{"formula": "a-InGaZnO (In:Ga:Zn = 2:1:2)", "case": "O atom (neighbours Zn at 1.93 Å (which has 4 O), Zn at 1.98 Å (4 O), Zn at 2.00 Å (4 O), In at 2.11 Å (5 O); 2.29 Å from the defect) at an O vacancy (charge +2; the missing O was bonded to 1 Ga and 3 Zn; nearest metals Ga at 1.8 Å, Zn at 2.0 Å, Zn at 2.2 Å, Zn at 2.7 Å and In at 3.6 Å), broadened by 1 eV, energy scale aligned to the experimental peak of ZnO", "xc": "r²SCAN with half a core hole", "remark": "such values missed their lab check; a learned potential made the glass", "O K-edge onset energy (σ = 0.25 Mb) [eV]": 531.89, "center of mass of the O K-edge XAS spectrum between 528 and 548 eV [eV]": 538.69, "photon energy of the 1st of 2 absorption maxima at the oxygen K edge [eV]": 533.6, "energy of the 2nd of 2 peaks in the O K-edge XANES [eV]": 537.5}
{"formula": "gas-phase dissociation AuCl(CNMe)⁺ → AuCl⁺ + CNMe", "case": "CNMe: methyl isocyanide", "xc": "ωB97M-V//ωB97X-D3(BJ)", "remark": "not checked against measurements", "0 K dissociation energy [eV]": 3.69}
{"formula": "one Ru atom on free-standing monolayer 1H-MoSe2 with two neighbouring empty Se columns", "xc": "HSE06+rVV10 on r²SCAN+rVV10 geometries", "remark": "not checked against measurements; a trap on the path costs more to leave; leaving the opening costs more", "energy barrier for passing through the monolayer from the landing site [eV]": 1.08}
{"formula": "reaction of Zn(CH3)2 with CH3OH to form Zn(CH3O)(CH3) and CH4 in the gas phase", "xc": "transition-state theory with Eckart tunneling on CCSD(T)//ωB97X-D3(BJ)", "remark": "the same calculation in ωB97M-V missed its lab check on rates; its basis overbinds saddles with such heavy atoms, so the barrier is probably too low", "base-10 logarithm of the limiting high-pressure rate constant k_∞ in cm³ molecule⁻¹ s⁻¹ at 100 °C": -21.4, "base-10 logarithm of the limiting high-pressure rate constant k_∞ in cm³ molecule⁻¹ s⁻¹ at 200 °C": -19.8, "base-10 logarithm of the limiting high-pressure rate constant k_∞ in cm³ molecule⁻¹ s⁻¹ at 300 °C": -18.6, "base-10 logarithm of the limiting high-pressure rate constant k_∞ in cm³ molecule⁻¹ s⁻¹ at 400 °C": -17.7}
{"formula": "Mo(acac)3/HCHO thermal ALD process for Mo on Mo(110)", "case": "doses: 10 Pa for 2 s then 100 Pa for 10 s, with 5 s purges, acac: acetylacetonate", "xc": "a mean-field microkinetic model on rev-vdW-DF2 (worse than guessing on published processes)", "remark": "this model missed its lab check; the precursor already loosens a ligand as it lands; the model has no sink for the precursor's carbon, so any that stays limits growth; saturation is unsure, as dense layers rebuild the surface; no growth of Mo, with solid C favoured; that may be false, as this functional puts deposition too far uphill; not yet steady", "net per-cycle Mo growth at 200 °C [atoms/nm²]": 0.00}
{"formula": "Hf(NH3)⁺ + Cl + 2e⁻ channel in electron ionization of gaseous HfCl(NH3)", "xc": "ωB97M-V//ωB97X-D3(BJ)", "remark": "not checked against measurements", "thermochemical onset at 0 K [eV]": 10.81}
{"formula": "SiH4* on clean W2N(001) (tetragonal, β-Mo2N prototype)", "case": "coverage 0.68 per nm², reacted: split into SiH (on W) and 3 × H (on W), 3 Si-H bonds opened", "xc": "r²SCAN+rVV10", "remark": "the surface is metastable, as it has a lower form", "nonlocal correlation contribution to the adsorption energy (dispersion) [eV]": -0.30}
{"formula": "uncovered (110) face of tungsten", "case": "surface W atom (bonded to 10 W, and to O of the adsorbate; 0.1 Å above the adsorbate-free surface's top heavy atom; one of 2 alike) beside the adsorbed product of the step MoO2Cl2 → MoO2Cl* + Cl*, θ = 0.88 nm⁻²", "xc": "PBEsol ΔSCF on r²SCAN+rVV10 geometries", "remark": "its lab check passed, but had no case like this; the product may have lower forms", "W 4f7/2 XPS peak position on a Fermi-referenced binding-energy scale calibrated with one measured line [eV]": 31.54, "ΔBE(W 4f7/2) vs. the substrate peak [eV]": 0.15}